Calculations on LiMgZnCoMn2O8 [P43] with hybrid DFT (HSE06) yield a calculated bandgap energy of 3.38 eV.
With DFT (r2SCAN), we obtain for GaZrO4 [P-1] a highest magnetic moment on any atom of 0.56 μ_B, a μ_0M_s of 0.00 T and an energy advantage of parallel spin alignment over the best alternative arrangement of -10 meV per magnetic atom.
With DFT (r2SCAN), we obtain for CaV2S3 [R-3c] a K0 of 78 GPa.
With DFT (r2SCAN), we obtain for HfFeZn2 [R3m] a ΔEf of -0.12 eV per atom.
With DFT (r2SCAN), we obtain for Au2InSn2Si3 [C2/m] a magnetic moment per atom of 0.00 μB/atom.
Calculations on Zr3Mo2Co2Si2 [Pnma] with DFT (r2SCAN) yield an atomic volume of 15.9 Å3/atom.
With DFT (r2SCAN), we obtain for Nb2MnB2 [P4/mbm] a magnetic moment per atom of 0.00 μB/atom.
With DFT (r2SCAN), we obtain for Mo2CoNiPt3 [Cm] a ΔEf of -0.26 eV per atom.
Calculations on Ni2GaO4 [Fd-3m] with r2SCAN+U yield a highest magnetic moment on any atom of 1.48 μ_B, a μ_0M_s of 0.50 T, an abs(P(EF)) of 100 % and an energy advantage of parallel spin alignment over the best alternative arrangement of 16.4 meV per magnetic atom.
With r2SCAN+rVV10, we obtain for Y5GeSe5 [C2/m] a shear modulus G of 44 GPa and an E-modulus of 109 GPa.
Calculations on Zr3CO4 [P21/m] with r2SCAN+rVV10 yield an atomic volume of 12.1 Å3/atom.
Calculations on CsCl-type HfN [Pm-3m] with DFT (r2SCAN) yield a highest magnetic moment on any atom of 0.07 μ_B, a μ_0M_s of 0.07 T and an abs(P(EF)) of 18 %.
Calculations on the (20-21) surface of V9InSn2 [P-3c1] with DFT (PBEsol) yield a surface energy γ of 2.24 J/m2.
With DFT (r2SCAN), we obtain for Ba2InF7 [P21/c] a mass per unit volume of 5.39 g/cc.
With r2SCANh, we obtain for Na2SrGe [Fm-3m] a calculated bandgap energy of 0.45 eV.
Calculations on BiSnF5 [C2/m] with r2SCAN+rVV10 yield a mass per unit volume of 6.20 g/cc, an E_hull (compound itself excluded from the hull) of 85 meV per atom and an energy of cohesion of 3.98 eV per atom.
Calculations on NbMoO2Br4 [C2/c] with r2SCAN+U+rVV10 yield a ΔEf of -1.44 eV per atom.
Calculations on Cd2Sc2O5 [Cm] with DFT (r2SCAN) yield a magnetic moment per atom of 0.00 μB/atom.
Calculations on Cu3(AsO4)2 (copper(II) arsenate) [P-1] with r2SCAN+U yield a K0 of 75 GPa.
Calculations on CuMoS2 [P-1] with r2SCAN+rVV10 yield a magnetic moment per atom of 0.00 μB/atom.
With r2SCAN+U+rVV10, we obtain for W2MoO7 [P1] a mass per unit volume of 8.11 g/cc and an E_hull (compound itself excluded from the hull) of 26 meV per atom.
With r2SCAN+U, we obtain for SnMoO4 [I41md] a mass per unit volume of 6.51 g/cc.
With r2SCAN+rVV10, we obtain for Ti2VTeSe4 [P-1] a highest magnetic moment on any atom of 2.13 μ_B, a μ_0M_s of 0.00 T, an abs(P(EF)) of 0.00 % and an energy advantage of parallel spin alignment over the best alternative arrangement of -16 meV per magnetic atom.
Calculations on Zn4SnO5 [Pbca] with r2SCAN+rVV10 yield a ΔEf of -1.61 eV per atom.
Calculations on La2CuFeO6 [R-3] with r2SCAN+U yield a magnetic moment per atom of 0.30 μB/atom.
Calculations on AcAs [Fm-3m] with r2SCAN+rVV10 yield an energy required to release solid arsenic of 3.56 eV per As atom.
With DFT (r2SCAN), we obtain for Re2C [P63mc] a shear modulus G of 275 GPa and an E-modulus of 678 GPa.
Calculations on the (111) surface plane of Mn3Ge [Pm-3n] with DFT (r2SCAN) yield a work function Φ of 4.12 eV.
With r2SCAN+U, we obtain for MgTi3O6 [R-3] (remark: not an altermagnet) a current spin polarization along the optimal direction of 0.00 %, a max. AM spin splitting of 0.00 eV and an average altermagnetic spin splitting of 0.000 eV.
With DFT (r2SCAN), we obtain for Nb8C [P21/m] a mass per unit volume of 8.35 g/cc, an E_hull (compound itself excluded from the hull) of 24 meV per atom, an energy of cohesion of 6.74 eV per atom and a total density of states (TDOS) at EF of 1.01 per eV per atom.
With r2SCAN+rVV10, we obtain for TiCu4As2P2 [R-3m] a ΔEf of -0.29 eV per atom.
Calculations on LiFe3PdGa3Al2 [P4/nmm] with DFT (PBEsol) yield a mass per unit volume of 7.24 g/cc and a total density of states (TDOS) at EF of 0.68 per eV per atom.